Simulation summary

The etch step (*O)3SiF + CH3F(g) → (*O)2SiF2 + *OCH3 (CH3F breaking the Si-O back bond) on α-cristobalite SiO2(101) surface with 4.9 single silanols/nm² (lateral cell size: 1.63 nm²) was studied in r²SCAN+rVV10, where its change in outward dipole moment per cell from the initial surface to the adsorbed products equals 0.15 e Å.

Within r²SCAN+rVV10, the etch step (*Si)SiF3 + HF(g) → *SiH + SiF4(g) (HF breaking the last Si-Si back bond; once the site has reacted with 2 F2) on F-terminated Si(110) (one F per surface Si atom) (lateral cell size: 1.25 nm²) is found to have a change Δp in the outward component of the cell's electric dipole moment from the starting surface to the activated complex of -0.09 e Å, a Hirshfeld atomic charge q(F) of the reacting atom at the TS of -0.05 e and a Hirshfeld atomic charge q(H) of the reacting atom at the TS of 0.08 e.

The etch step (*Ge)(*GeH)2GeH + HF(g) → (*Ge)(*GeH)GeHF + *GeH2 (HF breaking the Ge-Ge chain bond) on H-terminated Ge(110) (one H per surface Ge atom) (lateral cell size: 1.36 nm²) was studied in r²SCAN+rVV10, where its change Δp in the outward component of the cell's electric dipole moment from the starting surface to the activated complex equals -0.15 e Å, its Hirshfeld atomic charge q(F) of the reacting atom at the TS equals -0.14 e, its Hirshfeld atomic charge q(H) of the reacting atom at the TS equals 0.05 e and its change in outward dipole moment per cell from the initial surface to the adsorbed products equals -0.13 e Å.

The reaction H2O(g) → OH* + H* (dissociative adsorption; OH goes to the Al rest atom and H to the Al adatom) at an adatom and the nearest rest atom (bare Al and bare Al) on AlN(0001)-2x2 (clean, with Al adatoms) (computational cell spanning 1.00 nm^2) was studied in r²SCAN+rVV10, where its change in outward electric dipole moment per cell on forming the activated complex from the unreacted surface equals 0.06 e Å, its Hirshfeld atomic charge q of the O reaction center at the transition state equals -0.25 e, its Hirshfeld atomic charge q of the H reaction center at the transition state equals 0.01 e and its change in the cell's outward dipole (with the products adsorbed, from the surface before the step) equals 0.02 e Å.

The etch step (*Ge)(*Si)GeCl2 + Cl2(g) → (*Si)GeCl3 + *GeCl (Cl2 breaking the Ge-Ge back bond; once the site has reacted with 1 Cl2) on Si0.5Ge0.5(100)-(2×1), with one Cl on each dimer atom (at the Ge that starts bonded to Cl at 2.18, Cl at 2.27, Si at 2.44 and Ge at 2.52 Å, whose 2.52 Å bond breaks, 1.22 nm² cell) was studied in r²SCAN+rVV10 (remark: includes the strain of a crowded layer; one random arrangement of the alloy), where its change Δp in the outward component of the cell's electric dipole moment from the starting surface to the activated complex equals -0.02 e Å and its change in outward dipole moment per cell from the initial surface to the adsorbed products equals -0.15 e Å.

The etch step COF2(g) → COF (on 1 Ga and 1 N) + F (on 1 Ga) (COF2 breaking its C-F bond) on bare GaN(10-10) (0.99 nm² cell) was studied in r²SCAN+rVV10 (remark: the saddle covers only a later part of the step), where its change Δp in the outward component of the cell's electric dipole moment from the starting surface to the activated complex equals -0.37 e Å.

Within r²SCAN+rVV10, the reaction InCH3(g) → InCH3* (adsorption of a growth species) on GaP(001)-(2×2):H (one H on each dimer, 1.18 nm² cell) is found to have a change in the cell's outward dipole (with the molecule adsorbed, from the slab before adsorption) of -0.02 e Å.

The etch step (*N)2SiF2 + HF(g) → (*N)SiF3 + *NH (HF breaking the Si-N back bond; once the site has reacted with 1 HF) on amorphous Si3N4 with 4.3 F and 4.3 NH per nm² (at the Si that starts bonded to F at 1.58, F at 1.58, N at 1.72 and N at 1.74 Å, whose 1.72 Å bond breaks, 1.16 nm² cell) was studied in r²SCAN+rVV10 (remark: its edge-sharing tetrahedra may be unusually reactive; one patch of a glass that a learned potential made; one site of one small amorphous model; the surface is metastable, as it has a lower form), where its change in outward dipole moment per cell from the initial surface to the adsorbed products equals 0.13 e Å.